Ga1 Ir4 Mn1 (space group P-3m1)
functional: LDA, by the generalised Bloch theorem
spin-spiral period from the generalized Bloch theorem: 4 Å

Fe3 Ga1 In3 Mn1 O12 (space group P6_3/mmc)
functional: LDA+U, by the generalised Bloch theorem
spin-spiral period from the generalized Bloch theorem: 10 Å

Fe1 O10 Sc1 Zn7 (space group R3m)
functional: LDA+U, by the generalised Bloch theorem
spin-spiral period from the generalized Bloch theorem: 10 Å

FeInO3 (space group R3m)
functional: LDA+U, by the generalised Bloch theorem
spin-spiral period from the generalized Bloch theorem: 10 Å

Mg4 O5 V1 (space group R-3m)
functional: LDA+U, by the generalised Bloch theorem
spin-spiral period from the generalized Bloch theorem: 9 Å